CsScNpS₅ in Cmcm, no. 63 by r2SCAN+rVV10 -> magnetization 0.17 T
Pd₂RuO₆ in P4₂/mnm, no. 136 by r²SCAN -> magnetization 0.24 T, spin polarization ratio at the Fermi level 70 %
Ba₄YPt₃O₁₂ in C2/m, no. 12 by r²SCAN -> magnetization 0.037 T, spin polarization ratio at the Fermi level -62 %
SrNbSi₂O₇ in C2, no. 5 by r²SCAN -> magnetization 0.084 T
Am₅Ru₂O₁₂ in C2/m, no. 12 by r²SCAN -> magnetization 1.11 T, spin polarization ratio at the Fermi level 100 %
CrMn6GaN2 in P4/mmm by r²SCAN -> magnetization 0.95 T, spin polarization ratio at the Fermi level -1 %
Ti2CrIr2AuAl2 in P-4m2 by r²SCAN -> magnetization 0.11 T, spin polarization ratio at the Fermi level -42 %
Na₂NpPuS₄ in P2/m, no. 10 by r²SCAN -> magnetization 0.55 T
Co2Mn3Ti(PO4)6 in P1 by r2SCAN+U -> magnetization 0.082 T
Co5Ir in Amm2 by r²SCAN -> magnetization 1.64 T, spin polarization ratio at the Fermi level -49 %
Sc₄AgP in F4̄3m, no. 216 by r²SCAN -> magnetization 0.11 T, spin polarization ratio at the Fermi level 11 %
Ba₃Np₂N₆ in I4/mmm, no. 139 by r²SCAN -> magnetization 0.024 T, spin polarization ratio at the Fermi level 6 %
La₅AuZn₄ in P4/mmm, no. 123 by r²SCAN -> magnetization 0.001 T, spin polarization ratio at the Fermi level -7 %
KPuBr₅ in C2/c, no. 15 by r2SCAN+U -> magnetization 0.17 T
Y2CuAs in Amm2 by r²SCAN -> magnetization 0.12 T, spin polarization ratio at the Fermi level 6 %
Fr₂NaCdF₆ in Fm3̄m, no. 225 by r²SCAN -> magnetization 0.063 T, spin polarization ratio at the Fermi level -100 %